First-principles data

As4 In5 Sb1 [Imm2, No. 44], (1 0 0) surface plane, 4.4 Å slab by HSE06 hybrid DFT -> calculated VBM–CBM gap 2.1 eV